DFT results

We ran DFT (r2SCAN) on Zn2Ti3O8 (R-3m) and found that its ΔE_f is -2.77 eV atom⁻¹.
We ran HSE06@PBE on the (010) surface of Al2GeSiO7 (Cm) (3.9 Å thick layer) and found that its E_vac − E_CBM is 4.14 eV.